Computed values

r2SCAN+rVV10 run on MgCdTe2 [No. 26], neutral Te vacancy (V_{Te}), under Te-rich growth conditions, 2a site at x = 0, y = 0.16, z = 0.63 finished: formation enthalpy = 3.11 eV
DFT (r2SCAN) run on Nb2CP [P63/mmc], neutral P vacancy, P-rich finished: formation enthalpy = 2.50 eV
DFT (r2SCAN) run on Sr2Si5N8 [No. 31], neutral Si vacancy (V_{Si}), 4b lattice site, (x, y, z) = (0.25, 0.67, 0.19), Si-rich chemical potential limit finished: formation enthalpy = 9.45 eV
DFT (r2SCAN) run on Ge3SiO8 [No. 154], neutral O vacancy (V_{O}), O-rich chemical potential, lattice site 6c, frac. coords. [0.15, 0.45, 0.43] finished: formation enthalpy = 3.33 eV
DFT (r2SCAN) run on Co4Ga3Al [No. 123], neutral Al vacancy (V_{Al}), at the Al-rich extreme (remark: ends as Co on Al's site beside a vacancy of Co) finished: formation enthalpy = 2.36 eV
DFT (r2SCAN) run on Na2Th(PO4)2 [C2/c], neutral P vacancy, site 8f at 0.18 0.31 0.15, P-rich finished: formation enthalpy = 11.85 eV
DFT (r2SCAN) run on D022 VAl3 [I4/mmm], neutral V vacancy, V-rich finished: formation enthalpy = 2.18 eV
r2SCAN+rVV10 run on Y2MgSe4 [Fd-3m], neutral Se vacancy, Se-rich finished: formation enthalpy = 4.75 eV